Al3Nb in I4/mmm, Cu on Al's site, the 2b Al site, D022 structure by DFT (PBEsol) (remark: not checked against measurements) -> ΔE<sub>f</sub> relative to the most stable Cu site (Al-rich limit set by E<sub>f</sub> = 0 for a native defect) 1.36 eV, ΔE<sub>f</sub> relative to the most stable Cu site (Nb-rich limit set by E<sub>f</sub> = 0 for a native defect) 0.24 eV, relative formation energy of Cu (most stable site = 0) at chemical potentials midway between the two limits 0.24 eV
Zn diffusion in bulk fcc Cu by RPBE (remark: the same calculation in r2SCAN missed its lab check) -> energy of substitutional Zn above the most favourable Zn configuration there 0.00 eV, excess energy of the Zn_Cu–V_Cu defect complex over the most favorable Zn state there 0.94 eV
wz-GaN:Sr,Ti with 12.5% Sr and 12.5% Ti as percentages of all cation sites, stress-free, one quasi-random Ga36Sr6Ti6N48 cell, single domain by r2SCAN meta-GGA (remark: the same calculation in r2SCAN+rVV10 missed its lab check) -> piezoelectric charge coefficient (d33) 4.2 pm/V, piezoelectric charge coefficient (d31) -1.8 pm/V, piezoelectric charge coefficient (d15) -3.8 pm/V, effective d33,f of a film clamped by its substrate, along c 2.97 pm/V
SiCl<sub>3</sub>CH<sub>2</sub>CH<sub>3</sub>···Al(C<sub>2</sub>H<sub>5</sub>)<sub>2</sub>Cl product complex formed by gas-phase ligand exchange between SiCl<sub>4</sub> and Al(C<sub>2</sub>H<sub>5</sub>)<sub>3</sub>, singlet by r2SCAN-D4//ωB97X-D3(BJ) (remark: not checked against measurements) -> enthalpy relative to the separated reactants at 298 K -149.3 kJ mol⁻¹
Al<sub>2</sub>Sc in Fd-3m, #227, Sc_Al-V_Al pair by DFT (PBEsol) (remark: the same calculation in r2SCAN missed its lab check on diffusion in compounds) -> migration energy 0.97 eV, activation energy for diffusion (formation + migration), stoichiometric crystal at 300 °C 3.43 eV
a parallel bilayer of MoS2 in AbA BcB stacking, sites lettered from the bottom, anions in capitals, doped by two symmetric gates, carriers at 300 K, atoms held fixed by rev-vdW-DF2 (remark: not checked against measurements) -> proportion of carriers residing in layer 1 from the bottom for a total sheet electron density of 0.3×10¹³ cm⁻² 0.64, proportion of carriers residing in layer 2 from the bottom for a total sheet electron density of 0.3×10¹³ cm⁻² 0.36, proportion of carriers residing in layer 1 from the bottom for a total sheet electron density of 1×10¹³ cm⁻² 0.62, proportion of carriers residing in layer 2 from the bottom for a total sheet electron density of 1×10¹³ cm⁻² 0.38, proportion of carriers residing in layer 1 from the bottom for a total sheet electron density of 3×10¹³ cm⁻² 0.58, proportion of carriers residing in layer 2 from the bottom for a total sheet electron density of 3×10¹³ cm⁻² 0.42
bare (0001)-oriented ruthenium surface, surface Ru atom (bonded to 9 Ru, and to Mo of the adsorbate; 0.1 Å above the adsorbate-free surface's top heavy atom; one of 2 alike) beside the adsorbed product of the step MoCl3* → MoCl2* + Cl* (earlier: MoCl5 dissociates at its bond to Cl, then the fragment gives Cl to the face), coverage 0.99 per nm² by r2SCAN on r2SCAN+rVV10 geometries (remark: the product may have lower forms) -> ground-state q<sub>Bader</sub>(Ru) -0.11 e, Bader charge on core-ionised Ru, counting the hole's positive charge -0.41 e, difference between the highest and lowest initial-state Ru 3d5/2 shifts of like atoms 0.07 eV
amorphous HfO<sub>2</sub> with 6.7 OH/nm², reaction OH* + PhPO3H2 → C6H6O3P* + H2O (PhPO3H2 = phenylphosphonic acid), 1.19 nm² cell, gas at 10 Pa by transition-state theory on r2SCAN+rVV10 (remark: this method missed its lab check on sticking probabilities; no saddle was found; one patch of a glass that a learned potential made; other bonds change too; with estimated vibrations) -> log10(r<sub>net</sub> / s⁻¹) per site at 150 °C, competing reactions neglected 4.3, log10(r<sub>net</sub> / s⁻¹) per site at 250 °C, competing reactions neglected 4.1, log10(r<sub>net</sub> / s⁻¹) per site at 350 °C, competing reactions neglected 2.2, log10(r<sub>net</sub> / s⁻¹) per site at 450 °C, competing reactions neglected 2.0
dried non-crystalline SiO<sub>2</sub> with strained, surface-exposed Si and free OH at an areal density of 1.4 nm⁻², surface Si atom (bonded to 5 O; 2.0 Å below the adsorbate-free surface's top heavy atom) beside intact adsorbed BF3, coverage 0.69 per nm² by r2SCAN ΔSCF on r2SCAN+rVV10 geometries (remark: its lab check passed, but had no case like this; one small patch, and a learned potential made the glass; the surface is metastable, as it has a lower form; at best metastable, as a reacted form is lower) -> Si 2p3/2 core-level binding energy (CLBE, from the surface's pre-adsorption vacuum level, aligned to one measured peak) 109.77 eV, ΔBE(Si 2p3/2) vs. the substrate peak 0.96 eV, Si 2p3/2 core-level shift excluding final-state screening, relative to the same line of the substrate 1.17 eV, screening component of the substrate-referenced silicon 2p3/2 binding-energy shift -0.21 eV
CoSi2 in Fm-3m, Co on Si's site paired with one Si vacancy by RPBE (remark: the same calculation in r2SCAN missed its lab check on diffusion in compounds; its lowest form is 2 × Si vacancy plus Co interstitial) -> defect formation energy (effective), E<sub>f</sub>^eff, for the on-stoichiometry crystal at 300 °C 3.89 eV
zincite (ZnO), point defect Mo<sub>Zn</sub>, charge +4, no free-carrier scattering, 1e20 defects/cm³, averaged over directions by r2SCAN + T-matrix and Boltzmann transport (remark: this method missed its lab check on dopants that give free carriers; the defect's scattering is probably a little low; the change in the bonds probably reaches beyond the atoms calculated; rough, as a distortion around the defect is nearly unstable) -> lattice contribution to the thermal conductivity at 200 K 23.0 W/m-K, lattice contribution to the thermal conductivity at 400 K 14.3 W/m-K, lattice contribution to the thermal conductivity at 600 K 10.4 W/m-K
gas-phase dissociative ionization e⁻ + SnCl3(NEt2) → SnCl3 + NEt2⁺ (rearranged) + 2 e⁻ by ωB97M-V//ωB97X-D3(BJ) (remark: not checked against measurements) -> thermodynamic threshold (T = 0 K) 7.62 eV
bare Ge(001)-2×1 surface, reaction BH3(g) → BH2* + H* (dissociative adsorption) at the two atoms of one dimer (bare Ge and bare Ge), 2.56 nm² cell by r2SCAN+rVV10 -> difference in zero-point energy between the transition state and the adsorbed state -0.05 eV, zero-point vibrational contribution to the energy of the activated complex, relative to the separated reactants 0.04 eV, ΔZPE_ads before reaction 0.09 eV
bare Si(001)-2×1 surface, reaction S (adatom) + Si (top layer) → S (top layer) + Si (adatom) (an adatom's exchange into the top layer), 2.36 nm² cell by r2SCAN+rVV10 (remark: not checked against measurements; a bare dimer is flat rather than buckled in some state) -> ΔE<sub>rxn</sub> 1.15 eV, ΔE<sub>rxn</sub>, product at the best site found 0.74 eV
beta-Si3N4 in P63/m, As on Si's site, charge 0, spin 1/2, about Cs symmetry, nucleus: N with 2 Si at 1.73 Å and 1 As at 1.84 Å, 1.84 Å from the atom with the most spin by HSE06 hybrid DFT (remark: this charge is never the stable one) -> ¹⁴N HFC principal value A<sub>ii</sub> (lowest in magnitude) 28.4 MHz, principal component of A(¹⁴N) with the second-largest magnitude 29.0 MHz, largest-magnitude principal value of the ¹⁴N hyperfine tensor 39.2 MHz, part of the ¹⁴N hyperfine constant a<sub>iso</sub> due to core-electron spin polarization -2.54 MHz
the reaction CH3N(CH2)CH2CH2N(CH3)CH3* → CH3N(CH2)CH2CHN(CH3)CH3* + H* on Co/Si-terminated CoSi(100) by optB88-vdW//rev-vdW-DF2 (remark: the same calculation in rev-vdW-DF2 missed its lab check) -> energy barrier for the surface reaction from the adsorbed initial state 1.15 eV
gaseous TiPhCl3, name: trichloro(phenyl)titanium by B2GP-PLYP-D3(BJ)//ωB97X-D3(BJ) (remark: not checked against measurements) -> vertical ionization energy 9.53 eV, IP_ad 9.11 eV, E(neutral) − E(anion) with both at the neutral equilibrium geometry 1.74 eV, adiabatic electron affinity 2.23 eV, anion VDE 2.57 eV
a-Ga-Zn-O (cation ratio Ga:Zn = 5:1), O atom (bonded to 1 Ga and 2 Zn; 2.83 Å from the defect) at an O vacancy holding one H (charge +1; as H on metal; the missing O was bonded to 3 Ga; nearest metals Ga at 1.7 Å, Ga at 1.8 Å, Ga at 2.2 Å, Ga at 3.5 Å and Ga at 3.5 Å) by LAK on r2SCAN geometries (remark: such values missed their lab check; a learned potential made the glass) -> ¹⁷O QCC (C_Q) 4.34 MHz
wurtzite GaN, (N<sub>i</sub>–B<sub>Ga</sub>) defect complex, charge +1, spin 1, about Cs symmetry by DD-PBE0 on HSE06 geometries -> total spin population on the B atoms 0.06 electrons, total spin population on the Ga atoms 0.12 electrons, total spin population on the N atoms 1.82 electrons
Pca2₁ HfO<sub>2</sub> with 6.25% Y on cation sites, compensated by vacancies on 1.56% of O sites, stress-free, one quasi-random Hf30Y2O63 cell, uniform polarization reversal with the polar and spacer layers swapping roles by DFT (PBEsol) (remark: not checked against measurements; another path to the same state is lower) -> energy barrier for polarization reversal 92.6 meV per formula unit
the gas-phase ion-pair formation e⁻ + TeO2 → TeO⁺ + O⁻ + e⁻ by CCSD(T)//ωB97X-D3(BJ) (remark: not checked against measurements) -> thermodynamic threshold (T = 0 K) 11.67 eV
In-Ga-Zn oxide (amorphous, 2:2:1 metal atomic ratio), O atom (neighbours Zn at 2.04 Å (which has 4 O), In at 2.06 Å (5 O), In at 2.25 Å (5 O), Zn at 2.27 Å (4 O); 2.63 Å from the defect) at interstitial H (charge -1; as H on metal; nearest metals Ga at 1.7 Å, Zn at 1.7 Å, In at 3.0 Å, Ga at 3.0 Å and In at 3.2 Å) by r2SCAN meta-GGA (remark: such values missed their lab check; a learned potential made the glass; usually not the lowest form at this charge; includes a lasting rearrangement of the glass) -> ¹⁷O QCC (C_Q) 2.77 MHz, asymmetry parameter η of the electric field gradient tensor 0.84
alpha-Al2O3 in R-3c, N on O's site, charge -1 by r2SCAN meta-GGA -> shortest N–Al distance around N (×2) 1.82 Å, N–Al bond-stretching stiffness for each of the 2 Al atoms closest to N 13.8 eV/Å², distance from N to each of its 3rd to 4th closest Al neighbors 1.89 Å, N–Al stretching force constant for the 3rd to 4th nearest Al atoms 8.1 eV/Å²
Al(Me-amd)(CH3)2 adsorbed on Co(0001), Me-amd: N,N'-dimethylacetamidinate by detailed balance with unit sticking on optB88-vdW//rev-vdW-DF2 (remark: the same calculation in rev-vdW-DF2 missed its lab check on binding energies) -> log10(k<sub>des</sub>/s⁻¹) at 200 °C 3.0, log10(k<sub>des</sub>/s⁻¹) at 300 °C 6.1, log10(k<sub>des</sub>/s⁻¹) at 400 °C 8.3
gas-phase reaction Al(N(CH3)2)2Cp → Al(N(CH3)2)(CH3N)Cp + CH3 by a collision-limit estimate on PBE0-D3(BJ) with Lindemann falloff (remark: not checked against measurements) -> log10(k<sub>max</sub> / s⁻¹) at 300 °C in 100 Pa N<sub>2</sub>, with k<sub>max</sub> an upper bound on the rate constant -11.0
beta-ZrF<sub>4</sub> (-111), reaction ZrBr3* + F* → Zr vacancy + ZrFBr3(g) at a top Zr atom (originally bonded to 6 F), 1.80 nm² cell by RPBE//r2SCAN+rVV10 (remark: not checked against measurements; a state may be metastable) -> etch product desorption energy -0.67 eV
monoclinic ZrO<sub>2</sub>(-111) hydroxylated to 4.5 bridged OH groups/nm², N atom (in C9H24N3Zr; bonded to 2 C and Zr, and to Zr of the surface; one of 2 alike) of the adsorbed product of the step O-H* + Zr(NEtMe)4 → O-Zr(NEtMe)3* + HNEtMe, coverage 0.75 per nm² by r2SCAN ΔSCF on r2SCAN+rVV10 geometries (remark: its lab check passed, but had no case like this; the product may have lower forms) -> N 1s core-level binding energy (CLBE, from the surface's pre-adsorption vacuum level, aligned to one measured peak) 402.46 eV
AsH<sub>3</sub> on O-precovered W(110) (half monolayer, threefold hollows, 2×1 periodicity), coverage 0.88 per nm², intact by r2SCAN+rVV10 (remark: at best metastable, as a reacted form is lower in r2SCAN+rVV10) -> Bader charge on the adsorbate (net, positive for electron loss) 0.15 e, adsorption-induced work function change -0.63 eV
4H-SiC in P63mc, interstitial Ir, net spin 0 μB at charge +1 and 1 μB at charge 0 by DD-r2SCAN -> (+/0) charge transition level above the VBM 1.87 eV, (+/0) charge transition level below the CBM 1.63 eV
N_O defect in amorphous InGaZnO<sub>4</sub>, at an O site originally bonded to Zn at 1.92 Å, Zn at 1.95 Å, In at 2.09 Å, Zn at 2.22 Å by HSE06 hybrid DFT (remark: a learned potential made the glass; not checked against measurements, and a related check on crystals missed; one site in one model) -> (+/-) charge transition level above the VBM 1.81 eV
initially bare Ni(110), after adsorbing 8.8 H per nm², reaction H(g) → H(surface), 0.68 nm² cell by rev-vdW-DF2//r2SCAN+rVV10 (remark: r2SCAN+rVV10 missed its lab check; its electronic state is in doubt) -> mean differential reaction energy over the range from zero to this coverage -2.85 eV
tetragonal P42/nmc Hf<sub>0.5</sub>Zr<sub>0.5</sub>O<sub>2</sub> with Y substituting 6.25% of the cation sites and charge-compensating vacancies on 1.56% of the O sites, clamped to the polar phase's (111) plane at +3% biaxial strain, in its own lowest orientation, one quasi-random Hf15Zr15Y2O63 cell by r2SCAN+rVV10 (remark: the tetragonal cell is distorted, and is tetragonal only on average) -> average volume per cation 34.49 Å³, mean biaxial stress (tension positive) 4.4 GPa